DFT results

When cubic K3AgMo4O12 [#229] (spin-orbit: if heavy) is calculated with r2SCAN, the ρ(300 K) for 8 nm × 8 nm wire (r2SCAN, SOC-corrected where applicable) is 18.4 μΩ·cm. We ran r2SCAN on orthorhombic Sc2ZrN3 [#71] (spin-orbit: if heavy) and found that its ρ(300 K) for 8 nm × 8 nm wire (r2SCAN, SOC-corrected where applicable) is 22.3 μΩ·cm. When monoclinic Ti4Be5Si3 [#3] is calculated with r2SCAN, the ρ(300 K) for 8 nm × 8 nm wire (r2SCAN, SOC-corrected where applicable) is 42.5 μΩ·cm, the τ_Drude (300 K, r2SCAN, SOC-corrected where applicable) is 37.2 fs, the r2SCAN Ziman electron-phonon resistivity at 77 K, SOC-corrected where applicable is 0.89 μΩ·cm, the Drude plasma energy at the r2SCAN level, with any correction for the spin-orbit interaction is 2.62 eV, the phonon-limited temperature coefficient of resistivity α (300 K) is 0.455 % per K and the resistivity anisotropy ρ_max/ρ_min (r2SCAN, with any spin-orbit correction) is 1.31. When monoclinic MgSc2AlZr2N6 [#12] (spin-orbit: if heavy) is calculated with r2SCAN, the ρ(300 K) for 8 nm × 8 nm wire (r2SCAN, SOC-corrected where applicable) is 45.8 μΩ·cm. We ran r2SCAN on rhombohedral NaCa2C6S2 [#160] (spin-orbit: if heavy) and found that its ρ(300 K) for 8 nm × 8 nm wire (r2SCAN, SOC-corrected where applicable) is 18.4 μΩ·cm. When cubic Sc3MgAl12 [#229] (spin-orbit: if heavy) is calculated with r2SCAN, the ρ(300 K) for 8 nm × 8 nm wire (r2SCAN, SOC-corrected where applicable) is 34.0 μΩ·cm.